First-principles data

PtAg2Sn4 [#12] by PET-OMat-S (machine-learned potential) (remark: without LO-TO splitting) → highest optical phonon frequency at Γ 164 cm⁻¹
CI2Se4 [#33] by HSE06+D3 → CBM effective mass 0.47 m0